Relaxed structures from a DFT study of interstitial O near the interface of HfSiO4 on Si(001)

They can include metastable forms and reference structures, such as a clean host or a free molecule. Learned potentials proposed many of the starting structures, and made any amorphous part.

A periodic cell (H8Hf38O177Si246), relaxed in HSE06:
469
Lattice="10.8885 10.8885 0 -10.8885 10.8885 0 -1.2979 0.0441 32.6726" pbc="T T T"
O 1.183 3.93 0.104
O 1.206 14.842 0.118
O 3.609 17.725 0.104
O 9.273 12.336 0.177
O -1.631 12.368 0.176
Si 4.597 5.585 0.271
Si -5.265 10.272 0.447
Si 0.244 5.227 0.472
Si 5.665 10.246 0.476
Si 0.254 16.13 0.489
Si 4.833 16.675 0.456
Si -3.462 8.684 0.64
Si -2.788 13.436 0.628
Si 8.121 13.399 0.65
Si 2.531 7.904 0.708
Si 7.543 8.765 0.723
Si -0.538 11.27 0.703
Si 10.393 11.279 0.735
Si 2.556 18.83 0.733
Si 2.251 2.871 0.777
O 5.971 6.181 0.832
Si 2.29 13.791 0.776
Si -1.562 4.199 1.749
Si -4.432 6.898 1.804
Si 6.5 12.143 1.787
Si -4.398 12.159 1.759
Si -1.552 15.098 1.755
Si 3.781 4.138 1.936
Si -7.037 9.547 1.861
Si 3.878 9.481 1.854
Si -1.702 9.606 1.893
Si 3.857 15.056 1.924
Si 6.686 7.048 2.023
Si 9.268 9.658 1.967
Si 1.05 1.434 2.099
Si 1.093 6.737 2.073
Si 1.06 12.306 2.062
Si 1.12 17.636 2.081
Si -2.996 5.514 3.104
Si -0.332 8.201 3.229
Si 2.496 10.87 3.221
Si -5.674 13.612 3.153
Si 5.209 13.59 3.169
Si -2.881 16.416 3.214
Si -0.306 2.88 3.317
Si -5.756 8.174 3.291
Si -8.39 10.908 3.256
Si -3.032 10.95 3.287
Si 7.873 10.961 3.326
Si -0.294 13.748 3.299
Si -0.284 19.094 3.27
Si 2.496 5.456 3.409
Si 5.145 8.189 3.367
Si 2.522 16.336 3.403
Si -4.298 15.006 4.516
Si 6.575 14.995 4.511
Si -1.691 6.842 4.574
Si 1.094 9.537 4.572
Si -4.38 9.559 4.625
Si -7.052 12.31 4.587
Si -1.655 12.336 4.611
Si 3.824 12.274 4.575
Si 9.237 12.354 4.64
Si 1.12 20.443 4.605
Si 1.085 4.13 4.712
Si 3.827 6.837 4.729
Si 6.529 9.577 4.673
Si 1.099 15.004 4.696
Si -1.608 17.746 4.659
Si 3.837 17.737 4.712
Si -0.256 0.057 5.938
Si -0.262 10.936 5.919
Si 2.46 2.733 5.993
Si -3.003 2.804 5.984
Si -5.657 5.446 5.954
Si -0.31 5.518 5.978
Si -8.437 8.218 6.014
Si -3.017 8.192 5.971
Si 2.426 8.215 6.003
Si 7.892 8.195 6.003
Si -5.725 10.939 5.971
Si 5.16 10.946 5.992
Si 2.462 13.603 5.982
Si -2.997 13.677 5.971
Si -5.654 16.331 5.963
Si -0.253 16.391 6.018
Si 1.059 6.858 7.336
Si -1.624 9.569 7.282
Si 9.275 9.58 7.306
Si -9.795 12.267 7.348
Si -4.353 12.299 7.313
Si 1.087 12.258 7.337
Si 6.53 12.311 7.324
Si -7.051 14.998 7.313
Si -1.631 15.021 7.348
Si 3.837 14.993 7.301
Si -1.639 4.145 7.352
Si -4.345 6.819 7.351
Si -7.077 9.586 7.356
Si 3.798 9.578 7.351
Si -4.342 17.706 7.36
Si 1.096 17.746 7.36
Si 2.453 5.483 8.645
Si -2.989 10.918 8.646
Si -0.273 2.761 8.691
Si -2.989 5.482 8.734
Si -5.718 8.196 8.697
Si -0.286 8.223 8.679
Si 5.163 8.195 8.695
Si -8.443 10.924 8.727
Si 2.44 10.921 8.723
Si 7.897 10.927 8.654
Si -5.704 13.65 8.68
Si -0.27 13.639 8.69
Si 5.181 13.659 8.686
Si -2.982 16.361 8.731
Si 2.474 16.364 8.659
Si -0.273 19.11 8.686
Si -1.659 1.392 10.03
Si 1.118 4.128 10.022
Si -7.093 6.831 10.05
Si 3.782 6.832 10.042
Si -4.33 9.562 10.034
Si 6.553 9.564 10.031
Si -7.052 12.303 10.039
Si -1.659 12.272 10.027
Si 3.832 12.303 10.035
Si 1.12 15.011 10.021
Si -4.367 4.113 10.074
Si -1.626 6.87 10.053
Si -9.808 9.545 10.067
Si 1.073 9.543 10.062
Si -4.365 14.994 10.069
Si -1.622 17.754 10.05
Si -3.028 2.716 11.421
Si -5.733 5.487 11.416
Si -0.243 5.501 11.367
Si -8.452 8.178 11.432
Si -2.992 8.204 11.427
Si 2.431 8.179 11.429
Si -11.196 10.91 11.378
Si -5.692 10.934 11.382
Si -0.309 10.907 11.379
Si 5.192 10.936 11.379
Si -3.027 13.599 11.418
Si -8.386 13.682 11.386
Si 2.502 13.68 11.388
Si -5.739 16.372 11.404
Si -0.241 16.385 11.365
Si -2.994 19.091 11.42
Si -9.776 12.28 12.626
Si 1.111 12.279 12.627
Si -1.631 4.131 12.656
Si -7.044 9.567 12.713
Si 3.841 9.569 12.71
Si -1.631 15.016 12.652
Si -4.382 6.845 12.765
Si 1.079 6.814 12.816
Si -1.649 9.571 12.799
Si -4.392 12.253 12.839
Si 6.495 12.255 12.837
Si -7.049 15.021 12.821
Si 3.839 15.02 12.823
Si -4.386 17.732 12.756
Si 1.081 17.7 12.814
Si -1.65 20.459 12.793
Si -0.225 2.767 13.919
Si -0.226 13.655 13.92
Si -3.023 5.413 14.036
Si -8.435 10.94 13.994
Si 2.452 10.941 13.995
Si -3.027 16.3 14.028
Si -5.712 8.254 14.136
Si 5.175 8.254 14.131
Si -0.312 19.07 14.147
Si 2.477 5.484 14.195
Si -0.312 8.182 14.153
Si -3.037 10.871 14.205
Si 7.85 10.871 14.2
Si -5.729 13.642 14.232
Si 5.16 13.642 14.234
Si 2.476 16.371 14.196
Si -1.574 1.455 15.273
Si -1.573 12.346 15.277
Si 1.064 4.045 15.403
Si -1.79 6.834 15.421
Si -9.73 9.567 15.375
Si 1.159 9.57 15.378
Si 1.062 14.934 15.403
Si -1.793 17.722 15.412
Si -7.024 6.879 15.534
Si 3.864 6.881 15.532
Si -7.213 12.28 15.495
Si 3.675 12.281 15.495
Si -4.272 4.08 15.558
Si -4.273 14.97 15.555
Si -4.36 9.496 15.677
Si 6.526 9.498 15.672
Si -0.494 5.305 16.566
Si -11.016 11.084 16.567
Si -0.126 11.088 16.573
Si -0.496 16.197 16.563
Si -5.255 5.881 16.691
Si -5.255 16.771 16.687
Si -2.523 2.97 16.784
Si -8.149 8.532 16.807
Si 2.739 8.534 16.807
Si -5.992 10.79 16.812
Si 4.895 10.793 16.814
Si -2.525 13.863 16.784
Si -3.555 7.548 16.875
Si -8.879 13.333 16.87
Si 2.01 13.335 16.871
Si -3.556 18.438 16.868
O -1.517 4.202 17.223
O -1.52 15.095 17.223
O -9.986 12.157 17.323
O 0.904 12.159 17.331
O -7.045 9.646 17.506
O 3.843 9.648 17.508
H -0.897 10.339 17.594
H -0.898 21.226 17.591
O 0.316 6.181 17.662
O 0.312 17.077 17.657
O -2.682 2.057 18.094
H -5.636 5.518 18.078
O -5.538 11.696 18.104
O 5.35 11.7 18.105
O -2.686 12.952 18.095
H -5.634 16.409 18.075
O -8.812 8.208 18.265
O 2.073 8.21 18.264
O -8.536 13.858 18.358
O 2.356 13.863 18.357
O -3.255 7.537 18.486
O -3.253 18.43 18.478
Hf 0.58 7.17 19.293
Hf 0.581 18.059 19.293
O -7.744 11.531 19.613
O 3.145 11.535 19.613
Si -6.114 11.885 19.597
Si 4.776 11.889 19.599
O -0.981 8.559 19.761
O -11.22 11.339 19.824
O -0.339 11.338 19.822
O -0.98 19.45 19.759
Hf -7.698 9.416 19.885
Hf 3.189 9.419 19.88
Hf -2.065 1.725 19.953
O -1.079 5.885 20.001
Hf -2.07 12.614 19.953
Hf -9.375 12.989 19.983
Hf 1.512 12.992 19.977
O -1.081 16.774 19.997
O -0.124 3.257 20.149
O -6.745 7.732 20.072
O 4.145 7.736 20.061
O -0.127 14.145 20.143
O -5.812 13.338 20.206
O 5.077 13.338 20.216
O -6.564 15.94 20.233
O 4.326 15.939 20.242
O 1.942 6.261 20.306
O -9.628 9.22 20.312
O 1.26 9.225 20.312
O -3.403 11.282 20.298
O 7.489 11.284 20.299
O 1.941 17.145 20.305
Hf -2.651 18.182 20.346
O -2.567 3.642 20.44
Hf -2.653 7.288 20.355
O -2.569 14.531 20.446
Si -0.24 9.844 20.49
O -5.703 10.536 20.466
O 5.187 10.54 20.467
Si -0.237 20.733 20.491
Si -1.179 4.39 20.714
Si 3.51 6.378 20.713
Si -1.179 15.279 20.71
Si 3.507 17.263 20.721
Si -6.653 14.512 20.985
Si 4.235 14.512 20.994
O -8.189 14.063 21.082
O 2.697 14.063 21.083
O -3.307 8.984 21.259
O 7.578 8.986 21.256
Si -4.281 10.356 21.432
Si 6.608 10.363 21.433
O -3.846 17.12 21.643
O -3.844 6.226 21.653
O -9.512 11.834 21.882
O 1.37 11.836 21.875
O -7.739 9.751 22.047
O 3.155 9.761 22.043
O -0.63 9.901 22.049
O -1.571 1.649 22.103
O -1.575 12.54 22.103
O -0.627 20.789 22.05
O -0.941 4.734 22.287
O -7.281 6.583 22.298
O 3.618 6.59 22.289
O -1.609 7.36 22.337
O -0.932 15.622 22.282
O -1.608 18.246 22.332
O -5.984 14.761 22.472
O 4.894 14.766 22.487
O -5.165 9.237 22.597
O 5.723 9.24 22.6
O 6.903 11.45 22.649
Si -8.239 11.174 22.709
Si 2.644 11.179 22.703
O -3.981 11.438 22.651
O -7.062 12.219 22.905
O 3.802 12.24 22.924
Si -2.883 12.54 23.12
Si 8.007 12.549 23.119
Si -1.243 6.036 23.209
Hf -3.555 8 23.186
Si -1.239 16.923 23.205
Hf -3.558 18.882 23.173
Hf -4.338 5.032 23.317
Hf -6.768 8.188 23.326
Hf 4.118 8.19 23.326
Hf -11.089 11.273 23.307
Hf -0.201 11.272 23.305
Hf -4.343 15.922 23.304
O -3.548 3.109 23.355
O -3.581 13.973 23.362
O -5.162 6.958 23.884
O 5.725 6.953 23.879
O -2.65 5.901 24.045
O -8.813 7.976 24.033
O 2.066 7.983 24.005
O -2.649 16.777 24.033
O -9.057 10.891 24.093
O 1.823 10.888 24.083
O 0.026 6.183 24.168
Hf -6.293 13.544 24.163
Hf 4.533 13.584 24.186
O 0.028 17.072 24.168
O -1.993 11.87 24.346
O 8.888 11.865 24.345
O -3.05 9.123 24.661
O 7.834 9.104 24.651
Si 1.332 6.806 24.859
O -0.253 10.011 24.944
Si 1.323 17.694 24.881
O -0.256 20.902 24.94
O -5.217 12.164 25.009
O 5.668 12.238 24.998
O -5.263 15.258 25.135
O -5.288 4.384 25.152
O 2.426 5.645 25.167
O -6.934 9.2 25.171
O 3.929 9.19 25.182
O -7.882 13.981 25.249
O 2.408 16.535 25.224
O 2.987 13.998 25.338
Hf -9.172 9.42 25.723
Hf 1.715 9.42 25.71
Hf -2.041 10.305 25.799
Hf 8.836 10.289 25.791
Si 2.512 4.351 26.133
O 0.962 7.657 26.183
Si 2.504 15.266 26.221
O 0.937 18.555 26.193
Si -4.982 11.969 26.571
Si 5.88 11.997 26.555
Si -6.386 9.264 26.697
Si 4.485 9.298 26.706
O 1.058 4.225 26.857
O 7.384 11.498 26.908
O -3.448 11.553 26.92
O -1.13 1.13 26.953
O 4.95 10.796 27.033
O -1.067 12.054 26.961
O 1.056 15.14 26.955
O -5.285 8.141 27.077
O 5.653 8.247 27.082
O -5.824 10.714 27.081
Hf -5.201 4.433 27.198
O -9.783 10.553 27.237
O 1.188 10.628 27.192
Hf -5.16 15.301 27.175
O -5.26 13.373 27.276
O 5.662 13.394 27.302
O -1.928 9.159 27.412
O -7.309 15.448 27.366
O -1.927 20.041 27.412
O -7.76 9.124 27.52
O 3.573 15.489 27.451
O 3.14 9.096 27.558
O -3.299 4.755 27.726
O -3.246 15.585 27.709
Si -10.759 11.612 27.821
Si 0.201 11.65 27.822
O -9.83 12.861 28.337
O 1.125 12.878 28.418
O -5.731 17.025 28.54
Si -5.126 7.646 28.637
Si 5.774 7.641 28.605
Hf 0.539 4.078 28.694
O -5.731 6.135 28.668
Hf -2.488 11.978 28.681
Hf 8.338 11.951 28.67
O -1.377 3.204 28.824
Hf 0.592 14.96 28.8
Si -2.432 8.881 28.911
O -1.326 14.082 28.892
Si -2.444 19.752 28.904
Si -2.28 4.599 28.968
O -3.543 7.691 29.007
O -7.4 11.716 29.017
Si -2.245 15.474 28.973
O -3.532 18.539 28.988
O -0.959 5.597 29.051
O 3.52 11.697 29.116
O -0.925 16.479 29.068
O -11.55 11.185 29.203
O -0.595 11.169 29.181
O 1.564 5.704 29.522
O 7.792 10.231 29.462
O -3.044 10.262 29.477
Si -8.642 12.556 29.504
O -5.633 14.716 29.503
Hf 3.609 4.987 29.55
O 4.875 8.503 29.612
O -6.026 8.563 29.591
Si 2.292 12.555 29.609
O 5.234 14.68 29.568
Hf 3.34 9.742 29.714
Hf -7.576 9.782 29.679
Hf 3.669 15.912 29.727
O 1.604 16.582 29.665
O -1.102 8.483 29.825
O 7.151 12.938 29.811
O -3.728 12.967 29.771
O -8.55 14.172 29.768
O -1.119 19.381 29.835
O -9.306 8.77 29.934
O 2.393 14.171 29.909
O 1.597 8.757 29.965
O -3.185 4.534 30.318
O -3.177 15.443 30.304
Si -4.352 3.383 30.442
Hf 0.172 6.996 30.396
Si -4.353 14.296 30.406
Hf 0.161 17.892 30.408
O -9.347 11.54 30.559
O 1.552 11.539 30.642
Hf -10.735 10.088 30.745
Hf 0.159 10.09 30.76
O 3.665 5.136 31.458
O 3.875 10.234 31.603
O -7.058 10.284 31.573
O 3.964 16.272 31.612
O -0.94 6.085 31.734
O -0.946 16.985 31.748
H -4.329 8.323 31.948
O -4.77 14.099 31.947
O 6.126 14.078 31.984
H 6.64 8.246 32.076
O 0.356 8.446 32.083
O -11.9 10.799 32.102
O -1.066 10.823 32.052
O 0.403 19.308 32.066
H 1.685 13.143 32.343
H -9.229 13.111 32.35
O 2.174 6.793 32.649
